Relaxed structures from a DFT study of interstitial Cl at the 1/2⟨110⟩ 60° dislocation in Au (Fm-3m)

They can include metastable forms and reference structures, such as a clean host or a free molecule. Learned potentials proposed many of the starting structures, and made any amorphous part.

The host after the guest has left (Au630), relaxed in PBEsol with the first 426 atoms held:
630
Lattice="43.9403 0 -0.7218 1.2405 28.2963 0.7132 0 0 8.6613" pbc="T T T"
Au 25.762 1.048 -0.359
Au 20.598 1.246 -0.286
Au 27.482 3.318 -0.309
Au 22.343 3.484 -0.265
Au 42.462 10.467 -0.264
Au 44.093 12.923 -0.321
Au 29.203 5.614 -0.243
Au 34.266 5.583 -0.192
Au 24.117 5.735 -0.234
Au 30.933 7.942 -0.177
Au 25.957 8.037 -0.189
Au 40.888 8.031 -0.162
Au 37.557 10.347 -0.157
Au 39.33 5.637 -0.109
Au 35.922 7.942 -0.146
Au 32.637 10.303 -0.128
Au 27.719 10.375 -0.126
Au 29.42 12.727 -0.066
Au 42.842 3.41 -0.025
Au 24.541 12.894 -0.036
Au 26.217 15.231 0.034
Au 21.354 15.452 0.074
Au 23.052 17.79 0.144
Au 24.841 20.127 0.2
Au 19.93 20.302 0.224
Au 3.418 10.666 0.269
Au 21.758 22.606 0.272
Au 23.527 24.86 0.304
Au 25.272 27.098 0.326
Au 1.867 8.208 0.388
Au 20.11 27.293 0.397
Au 0.494 5.775 0.713
Au 2.457 1.239 0.805
Au 4.097 3.591 0.917
Au 23.183 1.144 1.118
Au 7.662 1.351 1.085
Au 18.012 1.334 1.193
Au 12.848 1.4 1.218
Au 24.919 3.391 1.15
Au 19.751 3.582 1.217
Au 31.735 5.588 1.218
Au 26.666 5.664 1.198
Au 21.545 5.822 1.233
Au 5.761 5.899 1.224
Au 43.357 8.107 1.224
Au 40.011 10.398 1.245
Au 9.334 3.659 1.262
Au 14.542 3.7 1.284
Au 36.798 5.597 1.295
Au 16.305 5.97 1.303
Au 33.429 7.931 1.283
Au 28.44 7.978 1.257
Au 38.409 7.977 1.301
Au 23.492 8.119 1.263
Au 18.646 8.322 1.307
Au 30.175 10.324 1.317
Au 35.1 10.313 1.308
Au 25.274 10.454 1.323
Au 41.872 5.698 1.374
Au 11.007 5.981 1.366
Au 9.122 8.33 1.445
Au 13.89 8.419 1.369
Au 20.42 10.669 1.357
Au 15.572 10.831 1.417
Au 26.977 12.796 1.392
Au 22.11 13.006 1.426
Au 10.721 10.801 1.496
Au 12.356 13.234 1.533
Au 17.24 13.196 1.471
Au 23.786 15.341 1.499
Au 18.917 15.545 1.533
Au 5.866 10.718 1.619
Au 7.485 13.149 1.627
Au 9.132 15.587 1.625
Au 14.023 15.634 1.564
Au 25.477 17.678 1.568
Au 20.619 17.889 1.6
Au 10.79 18.008 1.618
Au 15.715 18.008 1.606
Au 7.477 20.34 1.625
Au 12.456 20.394 1.639
Au 9.081 22.722 1.625
Au 5.604 24.982 1.56
Au 7.237 27.334 1.633
Au 4.296 8.295 1.67
Au 4.246 15.476 1.737
Au 5.88 17.917 1.686
Au 22.399 20.224 1.661
Au 17.445 20.357 1.665
Au 24.326 22.521 1.693
Au 14.144 22.739 1.703
Au 19.211 22.674 1.725
Au 10.732 25.063 1.705
Au 0.971 10.565 1.813
Au 2.598 13.026 1.765
Au 20.953 24.951 1.775
Au 15.841 25.058 1.786
Au 22.688 27.201 1.808
Au 12.407 27.382 1.825
Au 17.54 27.356 1.858
Au 1.488 3.501 2.22
Au 3.093 5.848 2.314
Au 5.052 1.319 2.366
Au 25.762 1.048 2.528
Au 20.598 1.246 2.601
Au 10.262 1.38 2.627
Au 27.482 3.318 2.578
Au 22.343 3.484 2.622
Au 6.723 3.623 2.591
Au 29.203 5.614 2.644
Au 42.462 10.467 2.623
Au 44.093 12.923 2.566
Au 15.429 1.388 2.66
Au 11.938 3.695 2.737
Au 17.148 3.66 2.698
Au 34.266 5.583 2.695
Au 24.117 5.735 2.653
Au 18.942 5.908 2.709
Au 30.933 7.942 2.711
Au 35.922 7.942 2.741
Au 25.957 8.037 2.698
Au 40.888 8.031 2.725
Au 21.054 8.219 2.725
Au 37.557 10.347 2.73
Au 39.33 5.637 2.779
Au 8.383 5.939 2.796
Au 13.651 5.997 2.784
Au 11.514 8.386 2.846
Au 16.263 8.397 2.781
Au 32.637 10.303 2.759
Au 27.719 10.375 2.761
Au 22.843 10.556 2.78
Au 17.998 10.77 2.828
Au 29.42 12.727 2.821
Au 42.842 3.41 2.863
Au 13.146 10.839 2.897
Au 24.541 12.894 2.851
Au 19.678 13.114 2.891
Au 14.798 13.238 2.943
Au 26.217 15.231 2.922
Au 6.713 8.3 2.967
Au 8.297 10.752 2.992
Au 9.92 13.196 3.019
Au 21.354 15.452 2.961
Au 11.576 15.624 3.033
Au 16.472 15.608 2.99
Au 23.052 17.79 3.031
Au 18.173 17.963 3.049
Au 6.548 22.679 3.028
Au 4.653 27.264 2.984
Au 5.044 13.1 3.134
Au 6.69 15.538 3.118
Au 8.333 17.971 3.086
Au 13.252 18.023 3.052
Au 24.841 20.127 3.087
Au 4.998 20.283 3.091
Au 19.93 20.302 3.111
Au 9.963 20.378 3.069
Au 14.952 20.387 3.098
Au 11.613 22.74 3.112
Au 8.168 25.039 3.072
Au 3.418 10.666 3.156
Au 3.428 17.845 3.199
Au 21.758 22.606 3.159
Au 16.676 22.719 3.165
Au 23.527 24.86 3.191
Au 18.393 25.019 3.232
Au 13.289 25.069 3.204
Au 25.272 27.098 3.213
Au 9.827 27.364 3.191
Au 1.867 8.208 3.275
Au 20.11 27.293 3.284
Au 14.975 27.384 3.3
Au 0.494 5.775 3.6
Au 2.457 1.239 3.692
Au 4.097 3.591 3.804
Au 23.183 1.144 4.005
Au 7.662 1.351 3.972
Au 24.919 3.391 4.037
Au 18.012 1.334 4.08
Au 12.848 1.4 4.105
Au 19.751 3.582 4.104
Au 9.334 3.659 4.149
Au 31.735 5.588 4.105
Au 26.666 5.664 4.085
Au 21.545 5.822 4.12
Au 5.761 5.899 4.111
Au 28.44 7.978 4.144
Au 43.357 8.107 4.111
Au 40.011 10.398 4.132
Au 14.542 3.7 4.171
Au 36.798 5.597 4.182
Au 16.305 5.97 4.191
Au 33.429 7.931 4.17
Au 38.409 7.977 4.188
Au 23.492 8.119 4.15
Au 18.646 8.322 4.194
Au 30.175 10.324 4.204
Au 35.1 10.313 4.195
Au 25.274 10.454 4.21
Au 20.42 10.669 4.245
Au 41.872 5.698 4.261
Au 11.007 5.981 4.253
Au 9.122 8.33 4.332
Au 13.89 8.419 4.257
Au 15.572 10.831 4.304
Au 26.977 12.796 4.279
Au 22.11 13.006 4.313
Au 10.721 10.801 4.383
Au 12.356 13.234 4.42
Au 17.24 13.196 4.358
Au 23.786 15.341 4.386
Au 18.917 15.545 4.42
Au 5.604 24.982 4.447
Au 5.866 10.718 4.506
Au 7.485 13.149 4.514
Au 9.132 15.587 4.512
Au 14.023 15.634 4.451
Au 25.477 17.678 4.455
Au 20.619 17.889 4.487
Au 10.79 18.008 4.505
Au 15.715 18.008 4.493
Au 22.399 20.224 4.548
Au 7.477 20.34 4.512
Au 12.456 20.394 4.526
Au 9.081 22.722 4.512
Au 7.237 27.334 4.52
Au 4.296 8.295 4.557
Au 4.246 15.476 4.624
Au 5.88 17.917 4.573
Au 17.445 20.357 4.552
Au 24.326 22.521 4.58
Au 14.144 22.739 4.59
Au 19.211 22.674 4.612
Au 10.732 25.063 4.592
Au 0.971 10.565 4.7
Au 2.598 13.026 4.652
Au 20.953 24.951 4.662
Au 15.841 25.058 4.673
Au 22.688 27.201 4.695
Au 12.407 27.382 4.712
Au 17.54 27.356 4.746
Au 1.488 3.501 5.107
Au 3.093 5.848 5.201
Au 5.052 1.319 5.253
Au 25.762 1.048 5.415
Au 20.598 1.246 5.488
Au 10.262 1.38 5.514
Au 15.429 1.388 5.547
Au 27.482 3.318 5.465
Au 22.343 3.484 5.51
Au 6.723 3.623 5.478
Au 29.203 5.614 5.531
Au 24.117 5.735 5.54
Au 42.462 10.467 5.51
Au 44.093 12.923 5.453
Au 11.938 3.695 5.624
Au 17.148 3.66 5.586
Au 34.266 5.583 5.582
Au 18.942 5.908 5.596
Au 30.933 7.942 5.598
Au 35.922 7.942 5.628
Au 25.957 8.037 5.586
Au 40.888 8.031 5.612
Au 21.054 8.219 5.612
Au 32.637 10.303 5.647
Au 37.557 10.347 5.617
Au 27.719 10.375 5.648
Au 39.33 5.637 5.666
Au 8.383 5.94 5.683
Au 13.651 5.997 5.671
Au 11.514 8.386 5.733
Au 16.263 8.397 5.668
Au 22.843 10.556 5.667
Au 17.998 10.77 5.715
Au 29.42 12.727 5.709
Au 24.541 12.894 5.738
Au 42.842 3.41 5.75
Au 13.145 10.839 5.784
Au 19.678 13.114 5.778
Au 14.798 13.238 5.83
Au 26.217 15.231 5.809
Au 21.354 15.452 5.848
Au 6.713 8.3 5.855
Au 8.297 10.752 5.879
Au 9.92 13.196 5.906
Au 11.576 15.624 5.92
Au 16.472 15.608 5.877
Au 23.052 17.79 5.918
Au 13.252 18.023 5.939
Au 18.173 17.963 5.936
Au 6.548 22.679 5.916
Au 4.653 27.264 5.871
Au 3.418 10.666 6.043
Au 5.044 13.1 6.021
Au 6.69 15.538 6.005
Au 8.333 17.971 5.973
Au 24.841 20.127 5.974
Au 4.998 20.283 5.978
Au 19.93 20.302 5.998
Au 9.963 20.378 5.956
Au 14.952 20.387 5.985
Au 21.758 22.606 6.046
Au 11.613 22.74 5.999
Au 8.168 25.039 5.959
Au 3.428 17.845 6.086
Au 16.676 22.719 6.052
Au 23.527 24.86 6.078
Au 18.393 25.019 6.119
Au 13.289 25.069 6.091
Au 25.272 27.098 6.1
Au 9.827 27.364 6.078
Au 1.867 8.208 6.162
Au 20.11 27.293 6.171
Au 14.975 27.384 6.187
Au 0.494 5.775 6.487
Au 2.457 1.239 6.579
Au 4.097 3.591 6.692
Au 23.183 1.144 6.893
Au 7.662 1.351 6.859
Au 24.919 3.391 6.925
Au 18.012 1.334 6.968
Au 12.848 1.4 6.992
Au 19.751 3.582 6.991
Au 9.334 3.659 7.037
Au 31.735 5.588 6.992
Au 26.666 5.664 6.973
Au 21.545 5.822 7.007
Au 5.761 5.899 6.998
Au 28.44 7.978 7.031
Au 23.492 8.119 7.038
Au 43.357 8.107 6.999
Au 40.011 10.398 7.019
Au 14.542 3.7 7.058
Au 36.798 5.597 7.069
Au 41.872 5.698 7.149
Au 11.007 5.981 7.14
Au 16.305 5.97 7.078
Au 33.429 7.931 7.057
Au 38.409 7.977 7.075
Au 18.646 8.322 7.081
Au 13.89 8.419 7.144
Au 30.175 10.324 7.091
Au 35.1 10.313 7.083
Au 25.274 10.454 7.098
Au 20.42 10.669 7.131
Au 9.122 8.33 7.219
Au 15.572 10.831 7.191
Au 26.977 12.796 7.167
Au 22.11 13.006 7.2
Au 17.24 13.196 7.245
Au 10.721 10.801 7.27
Au 12.356 13.234 7.307
Au 23.786 15.341 7.274
Au 18.917 15.545 7.307
Au 14.023 15.634 7.338
Au 25.477 17.678 7.343
Au 5.604 24.982 7.334
Au 4.296 8.295 7.444
Au 5.866 10.718 7.393
Au 7.485 13.149 7.402
Au 9.132 15.587 7.399
Au 20.619 17.889 7.374
Au 10.79 18.008 7.392
Au 15.715 18.008 7.38
Au 22.399 20.224 7.435
Au 7.477 20.34 7.399
Au 12.456 20.394 7.413
Au 17.445 20.357 7.439
Au 9.081 22.722 7.399
Au 7.237 27.334 7.407
Au 2.598 13.026 7.539
Au 4.246 15.476 7.511
Au 5.88 17.917 7.461
Au 24.326 22.521 7.468
Au 14.144 22.739 7.477
Au 19.211 22.674 7.499
Au 20.953 24.951 7.549
Au 10.732 25.063 7.479
Au 0.971 10.565 7.586
Au 15.841 25.058 7.56
Au 22.688 27.201 7.582
Au 12.407 27.382 7.599
Au 17.54 27.356 7.633
Au 1.488 3.502 7.994
Au 5.052 1.319 8.14
Au 3.093 5.848 8.088
Au 10.262 1.38 8.401
Au 15.429 1.388 8.434
Au 6.723 3.623 8.365
Au 11.938 3.695 8.511
Au 17.148 3.66 8.472
Au 18.942 5.908 8.483
Au 21.054 8.219 8.499
Au 8.383 5.939 8.569
Au 13.651 5.997 8.558
Au 11.514 8.386 8.62
Au 16.263 8.397 8.555
Au 22.843 10.556 8.554
Au 17.998 10.77 8.602
Au 6.713 8.3 8.741
Au 13.146 10.839 8.671
Au 19.678 13.114 8.665
Au 14.798 13.238 8.717
Au 8.297 10.752 8.766
Au 9.92 13.196 8.793
Au 11.576 15.624 8.807
Au 16.472 15.608 8.764
Au 13.252 18.023 8.826
Au 18.173 17.963 8.823
Au 9.963 20.378 8.843
Au 6.548 22.679 8.802
Au 8.168 25.039 8.846
Au 4.653 27.264 8.757
Au 5.044 13.1 8.908
Au 6.69 15.538 8.892
Au 8.333 17.971 8.86
Au 4.998 20.283 8.865
Au 14.952 20.387 8.872
Au 11.613 22.74 8.886
Au 16.676 22.719 8.939
Au 3.428 17.845 8.973
Au 18.393 25.019 9.006
Au 13.289 25.069 8.977
Au 9.827 27.364 8.965
Au 14.975 27.384 9.074
Au 30.899 0.945 -0.376
Au 36.046 0.956 -0.269
Au 32.587 3.256 -0.281
Au 37.708 3.279 -0.151
Au 39.203 12.778 -0.186
Au 40.848 15.214 -0.2
Au 42.472 17.647 -0.218
Au 41.219 1.049 -0.063
Au 34.317 12.698 -0.105
Au 35.973 15.122 -0.088
Au 37.596 17.567 -0.059
Au 31.095 15.093 -0.015
Au 32.749 17.486 0.033
Au 39.178 20.021 -0.028
Au 27.898 17.573 0.099
Au 29.637 19.94 0.147
Au 34.384 19.934 0.085
Au 32.211 22.333 0.145
Au 37.486 22.38 0.127
Au 26.924 22.434 0.219
Au 33.931 24.629 0.189
Au 28.719 24.679 0.23
Au 39.148 24.695 0.328
Au 30.442 26.946 0.266
Au 35.609 26.941 0.296
Au 1.799 15.388 0.369
Au 42.781 22.466 0.604
Au 40.82 26.996 0.557
Au 44.386 24.811 0.702
Au 33.467 0.942 1.098
Au 28.333 0.979 1.066
Au 30.036 3.273 1.137
Au 35.144 3.259 1.216
Au 41.647 12.837 1.197
Au 43.294 15.285 1.17
Au 38.636 0.982 1.289
Au 36.761 12.732 1.305
Au 38.408 15.168 1.305
Au 40.025 17.599 1.317
Au 41.593 20.021 1.274
Au 40.271 3.332 1.36
Au 31.869 12.694 1.362
Au 33.536 15.089 1.396
Au 35.173 17.518 1.435
Au 43.805 1.14 1.45
Au 28.653 15.142 1.455
Au 30.322 17.503 1.512
Au 36.772 19.989 1.489
Au 4.005 22.615 1.549
Au 2.067 27.172 1.471
Au 32.01 19.908 1.56
Au 27.252 20.023 1.62
Au 34.858 22.342 1.562
Au 29.557 22.366 1.626
Au 31.326 24.631 1.643
Au 2.53 20.205 1.712
Au 40.111 22.419 1.69
Au 36.536 24.66 1.66
Au 26.117 24.762 1.711
Au 33.023 26.926 1.707
Au 27.858 27.006 1.734
Au 0.979 17.746 1.847
Au 38.208 26.967 1.836
Au 41.775 24.723 2.004
Au 43.415 27.073 2.117
Au 30.899 0.945 2.511
Au 36.047 0.956 2.618
Au 32.587 3.256 2.606
Au 44.021 20.102 2.554
Au 37.708 3.279 2.736
Au 39.203 12.778 2.701
Au 40.848 15.214 2.687
Au 42.472 17.647 2.669
Au 41.219 1.049 2.825
Au 34.316 12.698 2.782
Au 35.973 15.122 2.799
Au 37.596 17.567 2.828
Au 31.095 15.092 2.872
Au 32.749 17.486 2.92
Au 39.178 20.021 2.859
Au 1.442 22.538 2.932
Au 3.032 24.902 2.945
Au 27.898 17.573 2.986
Au 29.637 19.94 3.034
Au 34.384 19.934 2.972
Au 32.211 22.333 3.032
Au 37.486 22.38 3.014
Au 26.924 22.434 3.106
Au 33.931 24.629 3.076
Au 28.719 24.679 3.117
Au 39.148 24.695 3.216
Au 30.442 26.946 3.153
Au 35.609 26.941 3.183
Au 1.799 15.388 3.256
Au 40.82 26.996 3.444
Au 42.781 22.466 3.491
Au 44.385 24.811 3.589
Au 33.467 0.942 3.985
Au 28.333 0.979 3.953
Au 30.036 3.273 4.025
Au 35.144 3.259 4.103
Au 41.647 12.837 4.084
Au 43.294 15.285 4.057
Au 38.636 0.982 4.176
Au 40.271 3.332 4.247
Au 31.869 12.693 4.249
Au 36.761 12.732 4.192
Au 38.408 15.168 4.192
Au 40.025 17.599 4.204
Au 41.593 20.021 4.161
Au 43.805 1.14 4.337
Au 28.653 15.142 4.343
Au 33.536 15.089 4.283
Au 35.173 17.518 4.322
Au 30.322 17.503 4.399
Au 32.01 19.908 4.447
Au 36.772 19.989 4.376
Au 34.858 22.342 4.449
Au 4.005 22.615 4.436
Au 2.067 27.172 4.358
Au 27.252 20.023 4.507
Au 29.557 22.366 4.513
Au 31.326 24.631 4.53
Au 36.536 24.66 4.548
Au 2.53 20.205 4.599
Au 40.111 22.419 4.577
Au 26.117 24.762 4.598
Au 33.023 26.926 4.594
Au 27.858 27.006 4.621
Au 0.979 17.746 4.734
Au 38.208 26.967 4.723
Au 41.775 24.723 4.891
Au 43.415 27.073 5.004
Au 30.899 0.945 5.398
Au 44.022 20.102 5.441
Au 36.046 0.956 5.505
Au 32.587 3.256 5.493
Au 37.708 3.279 5.623
Au 39.203 12.778 5.589
Au 40.848 15.214 5.575
Au 42.472 17.647 5.556
Au 41.219 1.048 5.712
Au 34.317 12.698 5.669
Au 35.973 15.122 5.686
Au 37.596 17.567 5.715
Au 39.178 20.021 5.746
Au 31.095 15.093 5.759
Au 32.749 17.486 5.807
Au 1.442 22.538 5.819
Au 3.032 24.902 5.832
Au 27.898 17.573 5.873
Au 29.637 19.94 5.921
Au 34.384 19.934 5.859
Au 32.211 22.333 5.92
Au 37.486 22.38 5.901
Au 26.924 22.434 5.993
Au 33.931 24.629 5.963
Au 28.719 24.679 6.004
Au 30.442 26.946 6.04
Au 1.799 15.388 6.143
Au 39.148 24.695 6.103
Au 35.609 26.941 6.071
Au 40.82 26.996 6.331
Au 42.781 22.466 6.378
Au 44.385 24.811 6.476
Au 28.333 0.979 6.84
Au 33.467 0.942 6.872
Au 30.036 3.273 6.912
Au 43.294 15.285 6.945
Au 35.144 3.259 6.99
Au 41.647 12.837 6.971
Au 41.593 20.021 7.048
Au 38.636 0.982 7.063
Au 40.271 3.332 7.134
Au 31.869 12.694 7.136
Au 36.761 12.732 7.079
Au 38.408 15.168 7.079
Au 40.025 17.599 7.091
Au 43.806 1.14 7.224
Au 28.653 15.142 7.229
Au 33.536 15.089 7.17
Au 35.173 17.518 7.209
Au 2.067 27.172 7.245
Au 30.322 17.503 7.286
Au 32.01 19.908 7.334
Au 36.772 19.989 7.263
Au 34.859 22.342 7.336
Au 4.005 22.615 7.323
Au 27.252 20.023 7.394
Au 29.557 22.366 7.4
Au 31.326 24.631 7.417
Au 36.536 24.66 7.435
Au 2.53 20.205 7.486
Au 40.111 22.419 7.464
Au 26.117 24.762 7.485
Au 33.023 26.926 7.481
Au 27.858 27.006 7.508
Au 0.979 17.746 7.621
Au 38.208 26.967 7.611
Au 41.775 24.723 7.778
Au 43.415 27.073 7.891
Au 44.021 20.102 8.328
Au 1.442 22.538 8.706
Au 3.032 24.902 8.719

The defect in the perfect supercell (Au243Cl), relaxed in PBEsol with the first 27 atoms held:
244
Lattice="22.5026 0 1.4436 12.5015 21.2157 1.4436 0 0 8.6613" pbc="T T T"
Au 5.834 4.715 1.444
Au 12.502 7.072 1.444
Au 8.334 4.715 2.887
Au 5.001 7.072 2.887
Au 25.003 7.072 2.887
Au 21.669 9.429 2.887
Au 5.834 4.715 4.331
Au 12.502 7.072 4.331
Au 19.169 9.429 4.331
Au 24.17 9.429 4.331
Au 20.836 11.787 4.331
Au 8.334 4.715 5.774
Au 5.001 7.072 5.774
Au 25.003 7.072 5.774
Au 21.669 9.429 5.774
Au 5.834 4.715 7.218
Au 12.502 7.072 7.218
Au 19.169 9.429 7.218
Au 24.17 9.429 7.218
Au 20.836 11.787 7.218
Au 8.334 4.715 8.661
Au 5.001 7.072 8.661
Au 25.003 7.072 8.661
Au 21.669 9.429 8.661
Au 19.169 9.429 10.105
Au 24.17 9.429 10.105
Au 20.836 11.787 10.105
Au 7.515 0.012 1.448
Au 12.488 0.017 1.448
Au 17.465 0.09 1.44
Au 9.172 2.367 1.446
Au 14.158 2.381 1.445
Au 19.181 2.369 1.443
Au 10.831 4.718 1.445
Au 15.823 4.77 1.444
Au 7.499 7.058 1.445
Au 17.504 7.094 1.444
Au 9.163 9.392 1.447
Au 14.165 9.452 1.445
Au 10.843 11.72 1.448
Au 15.833 11.801 1.445
Au 12.485 14.149 1.449
Au 14.168 16.518 1.444
Au 11.434 19.096 1.411
Au 2.566 0.037 1.457
Au 4.195 2.376 1.452
Au 0.005 0.002 2.879
Au 5.033 0.016 2.897
Au 9.999 0.011 2.887
Au 14.979 0.025 2.889
Au 20.002 0.018 2.897
Au 1.669 2.361 2.889
Au 6.679 2.366 2.892
Au 11.665 2.369 2.888
Au 16.651 2.447 2.875
Au 21.67 2.41 2.906
Au 3.334 4.718 2.891
Au 13.328 4.732 2.887
Au 18.342 4.745 2.884
Au 23.34 4.742 2.894
Au 9.999 7.058 2.89
Au 14.995 7.106 2.885
Au 20.007 7.083 2.887
Au 6.659 9.4 2.897
Au 11.674 9.401 2.887
Au 16.669 9.448 2.885
Au 26.65 9.402 2.888
Au 8.321 11.718 2.906
Au 28.27 11.699 2.892
Au 13.333 11.797 2.889
Au 18.34 11.784 2.886
Au 23.326 11.781 2.889
Au 29.849 13.94 2.896
Au 14.997 14.15 2.884
Au 19.995 14.136 2.889
Au 24.982 14.132 2.892
Au 31.616 15.903 2.88
Au 11.687 16.496 2.892
Au 16.666 16.497 2.889
Au 21.652 16.487 2.89
Au 26.648 16.485 2.894
Cl 31.752 18.251 2.929
Au 18.364 18.861 2.889
Au 23.284 18.857 2.892
Au 28.204 18.864 2.88
Au 10.058 13.962 2.99
Au 13.546 18.863 2.992
Au 2.509 0.001 4.332
Au 7.522 0.012 4.333
Au 12.48 0.013 4.327
Au 4.167 2.362 4.331
Au 9.174 2.366 4.333
Au 14.155 2.391 4.323
Au 19.187 2.419 4.338
Au 10.836 4.713 4.333
Au 20.844 4.742 4.339
Au 15.821 4.783 4.323
Au 7.496 7.061 4.335
Au 17.502 7.103 4.327
Au 22.508 7.082 4.333
Au 9.163 9.398 4.342
Au 14.172 9.444 4.325
Au 15.841 11.792 4.328
Au 25.813 11.772 4.34
Au 17.503 14.135 4.328
Au 22.49 14.133 4.335
Au 19.165 16.49 4.328
Au 24.139 16.482 4.335
Au 29.131 16.485 4.347
Au 20.83 18.858 4.329
Au 25.731 18.853 4.321
Au 17.438 0.218 4.392
Au 10.863 11.705 4.362
Au 12.526 14.141 4.354
Au 27.453 14.123 4.353
Au 14.188 16.479 4.354
Au 15.934 18.858 4.363
Au 30.376 19.099 4.64
Au 33.368 18.872 5.745
Au 0.009 0.001 5.784
Au 5.033 0.017 5.768
Au 10.003 0.008 5.777
Au 19.989 0.007 5.773
Au 14.936 0.068 5.781
Au 1.671 2.363 5.774
Au 6.678 2.367 5.771
Au 11.669 2.366 5.776
Au 21.676 2.35 5.776
Au 16.635 2.507 5.779
Au 3.335 4.718 5.771
Au 13.332 4.732 5.776
Au 23.34 4.715 5.774
Au 18.34 4.776 5.775
Au 9.999 7.053 5.775
Au 14.994 7.112 5.775
Au 20.008 7.09 5.775
Au 6.665 9.43 5.777
Au 11.683 9.388 5.776
Au 16.669 9.446 5.776
Au 26.668 9.428 5.779
Au 8.335 11.786 5.779
Au 13.36 11.775 5.777
Au 18.339 11.784 5.775
Au 23.329 11.777 5.779
Au 28.335 11.786 5.78
Au 10.007 14.128 5.778
Au 15.02 14.13 5.778
Au 19.993 14.134 5.776
Au 24.98 14.125 5.787
Au 30.001 14.147 5.777
Au 11.647 16.52 5.776
Au 16.695 16.479 5.775
Au 21.642 16.485 5.776
Au 26.615 16.467 5.788
Au 31.666 16.485 5.751
Au 13.368 18.857 5.774
Au 18.391 18.857 5.772
Au 23.273 18.852 5.772
Au 28.064 18.869 5.862
Au 2.569 0.042 7.209
Au 7.518 0.011 7.217
Au 12.477 0.016 7.23
Au 17.437 0.203 7.159
Au 4.195 2.378 7.212
Au 9.174 2.365 7.217
Au 14.154 2.395 7.228
Au 19.184 2.414 7.213
Au 10.834 4.713 7.218
Au 20.845 4.74 7.212
Au 15.82 4.787 7.227
Au 7.496 7.061 7.215
Au 17.502 7.104 7.223
Au 22.507 7.081 7.215
Au 9.163 9.399 7.212
Au 14.171 9.445 7.227
Au 10.863 11.703 7.192
Au 15.842 11.793 7.226
Au 25.838 11.783 7.221
Au 12.525 14.141 7.202
Au 17.503 14.137 7.226
Au 22.484 14.129 7.221
Au 27.513 14.146 7.224
Au 14.189 16.476 7.198
Au 19.165 16.49 7.226
Au 24.114 16.474 7.225
Au 29.162 16.538 7.225
Au 30.917 18.827 7.21
Au 15.946 18.859 7.183
Au 20.827 18.855 7.224
Au 25.667 18.85 7.234
Au 21.673 2.409 8.645
Au 10.062 13.956 8.565
Au 13.574 18.867 8.551
Au 28.098 18.869 8.61
Au 5.041 0.02 8.663
Au 9.995 0.011 8.667
Au 14.977 0.031 8.665
Au 20.01 0.024 8.654
Au 0.143 0.223 8.666
Au 6.685 2.367 8.662
Au 11.664 2.369 8.666
Au 16.649 2.447 8.674
Au 1.731 2.455 8.663
Au 3.354 4.746 8.662
Au 13.328 4.734 8.665
Au 18.342 4.744 8.664
Au 23.341 4.742 8.656
Au 9.999 7.058 8.66
Au 14.996 7.109 8.666
Au 20.007 7.084 8.662
Au 6.659 9.402 8.656
Au 11.672 9.401 8.666
Au 16.67 9.45 8.666
Au 26.669 9.428 8.659
Au 8.322 11.718 8.654
Au 13.332 11.799 8.666
Au 18.34 11.784 8.665
Au 23.33 11.778 8.661
Au 28.335 11.787 8.665
Au 19.993 14.135 8.667
Au 24.982 14.127 8.66
Au 30.004 14.149 8.674
Au 14.996 14.151 8.671
Au 11.685 16.499 8.66
Au 16.668 16.498 8.665
Au 21.643 16.485 8.673
Au 26.62 16.472 8.662
Au 31.666 16.489 8.694
Au 18.368 18.861 8.666
Au 23.269 18.852 8.678
Au 33.364 18.872 8.685
Au 30.457 19.095 9.798
Au 20.837 4.734 10.105
Au 22.503 7.083 10.105
Au 25.815 11.773 10.102
Au 17.497 14.141 10.108
Au 22.49 14.133 10.109
Au 27.457 14.126 10.095
Au 19.155 16.491 10.109
Au 24.143 16.483 10.113
Au 29.139 16.489 10.105
Au 15.917 18.875 10.109
Au 20.821 18.856 10.111
Au 25.733 18.855 10.123
